Calculated properties

IrPtCuAl (Pmmm) by AM05 -> electronic density of states near the Fermi level (within about 0.2 eV) 0.413 states/eV per atom, mean magnitude of the group velocity on the Fermi surface 4.124 10⁵ m/s
ZnBaTe₂O₇ (Ama2), (001)-plane biaxial strain: -1% by HSE06 -> maximum distance from Ba to its first-shell neighbors 3.002 Å, relative change in the (001) interplanar spacing 0.373 %
Ba2ScTaO6 (P4/mmm) by MACE-MPA-0 (machine-learned potential) -> formation energy -3.30 eV atom⁻¹
GdTeSe₂O (P4/nmm) by r2SCAN -> average volume per atom 22.6 Å^3/atom
ordered SrS₀.₅Te₀.₅ (P4/mmm) by HSE06 -> calculated smallest direct gap 2.747 eV
MnCuYGe₂ (I4̄m2), ε_[110] = +1.5%, uniaxial by MACE-MPA-0 (machine-learned potential) (remark: without LO-TO splitting) -> top zone-centre optical mode 222 cm-1
ZnGdPtGe2 (I-4m2), on the lattice of MgGdPtGe2 by AM05+U -> magnetization M 1.41 μ_B/atom
Al₂ZnNiIr₂Ti₃ (Amm2) by PBEsol -> calculated VBM–CBM gap 0.00 eV
Sc₂Si (P4/nmm) by r2SCAN+SOC -> electronic density of states near the Fermi level (within about 0.2 eV) 0.637 states/eV per atom
SnPbSi2CGe3 (Cm) by HSE06 -> lowest q = 0 optical phonon frequency ν_opt (minus sign if imaginary) 28.90 cm-1
ordered Cs₀.₅K₀.₅InCl₃ (R3) by DD-r2SCANH -> calculated VBM–CBM gap 4.07 eV
In3Al2P2As3 (R3m) by GAM -> average volume per atom 26.2 Å^3/atom
V2Ni (Fmmm), -1% biaxial strain in the (010) plane by PBEsol -> calculated VBM–CBM gap 0.00 eV
ordered Sn₀.₅Ge₀.₅ (P6̄m2), ε_[0001] = -0.75%, uniaxial by PBEsol -> average volume per atom 28.4 Å^3/atom
wurtzite ZnS (P63mc), +2.4% uniaxial strain along [11-20], other dimensions held by r2SCAN -> mean nearest-neighbour (NN) spacing 2.348 Å, shortest bond length from S to its first coordination sphere 2.348 Å, maximum distance from S to its first-shell neighbors 2.357 Å
cubic perovskite FeSrO₃, (110)-plane biaxial strain: -1.5% by PBEsol+DMFT -> largest screened d-shell local moment in the paramagnetic phase 3.669 μB, max. d-shell μ_inst 3.841 μB
AlRhTiMg (F4̄3m) by r2SCAN -> lattice parameter along the a axis 6.226 Å, density 5.561 g/cm^3, mean nearest-neighbour (NN) spacing 2.696 Å
Hf₃Sr₃Sb₂P₄ (P1̄) by PET-MAD-S 1.6 (machine-learned potential) -> lowest q = 0 optical phonon frequency ν_opt (minus sign if imaginary) 71.89 cm-1
Pb₄CaSe₃S₂ (Cm) by HSE06 (remark: doubtful: it includes the strain energy of another functional's geometry) -> CaPb₄S₅–CaPb₄Se₅ mixing energy (I4/m endmembers as reference) 6.014 meV/atom
NiCuCaP₂ (I4̄m2) by rSCAN -> average volume per atom 14.6 Å^3/atom
ScLuYb₆O₂ (Fm3̄m) by MACE-MPA-0 (machine-learned potential) -> lowest q = 0 optical phonon frequency ν_opt (minus sign if imaginary) -28.37 cm-1
GaOsZr (P6̄2m) by SevenNet-l3i5 (machine-learned potential) (remark: without LO-TO splitting) -> top zone-centre optical mode 252 cm-1
AgBiSF2 (Cmcm) by HSE06 -> calculated VBM–CBM gap 3.26 eV
Ag₂MgSiSe₄ (I4̄2m) by PBEsol (remark: doubtful) -> ε(0) 10.1